Computed values

We ran r²SCAN+rVV10 on strontium bismuth selenide (SrBi2Se4) [Cmcm] and found that its energy separation ΔE to the next valence band is 0.04 eV.
When C30H28N4 [P-1] is calculated with r²SCAN+rVV10, the energy separation ΔE to the next valence band is 0.01 eV.
When C34H30O8 [P-1] is calculated with r²SCAN+rVV10, the energy separation ΔE to the next valence band is 0.69 eV.
We ran r²SCAN on K2Bi(IO3)5 [Aem2] and found that its energy separation ΔE to the next valence band is 0.03 eV.
We ran r²SCAN on bismuth magnesium sulfide (Bi2MgS4) [C2/m] and found that its energy separation ΔE to the next valence band is 0.15 eV.
We ran r²SCAN+rVV10 on C6H6ONBr [P21] and found that its energy separation ΔE to the next valence band is 0.00 eV.
When C7H9AuN4S2 [P-1] is calculated with r²SCAN+rVV10, the energy separation ΔE to the next valence band is 0.77 eV.
We ran r²SCAN+rVV10 on potassium dithiomolybdate [C2/c] and found that its energy separation ΔE to the next valence band is 0.47 eV.
When NiGeS [Pca21] is calculated with r²SCAN, the energy separation ΔE to the next valence band is 0.35 eV.
We ran r²SCAN on strontium lanthanum tantalum nitride (Sr2LaTaN4) [Pmn21] and found that its energy separation ΔE to the next valence band is 0.14 eV.
We ran r²SCAN+rVV10 on radium zinc antimonide (Ra2ZnSb2) [Ibam] and found that its energy separation ΔE to the next valence band is 0.00 eV.
We ran r²SCAN on K3TiO3(NH2) [P-1] and found that its energy separation ΔE to the next valence band is 0.00 eV.
When C19H12BrN [P-1] is calculated with r²SCAN+rVV10, the energy separation ΔE to the next valence band is 0.01 eV.
When C12H8Cl3NO2S [P-1] is calculated with r²SCAN+rVV10, the energy separation ΔE to the next valence band is 0.00 eV.
We ran r²SCAN+rVV10 on rubidium potassium gold antimonide (RbK2Au3Sb2) [R-3m] and found that its energy separation ΔE to the next valence band is 0.00 eV.
We ran r²SCAN on potassium bismuth indium oxide (K2BiInO4) [P2/m] and found that its energy separation ΔE to the next valence band is 1.48 eV.